DFT results

* Ru (0001), bare, reaction TiBr4 → TiBr4* (between the inhibitors) at a full inhibitor layer of butanethiol (bound by BuSH → C4H9S* + ½ H2; 5.7 per nm²), less one molecule per cell,, A = 1.57 nm², P = 10 Pa: transition-state theory on r2SCAN+rVV10 (remark: not checked against measurements; from a constrained structure, not a true saddle; the adsorbed precursor is ionized, so this holds only at about one per cell; the inhibitors move aside, over an unknown barrier; the top may be a constrained point on the way into the layer; with estimated vibrations) log10 of the prefactor of the reaction from the adsorbed state in s⁻¹ (400 °C) 12.2, log10 of the rate constant of the reaction from the adsorbed state in s⁻¹ (400 °C) 3.0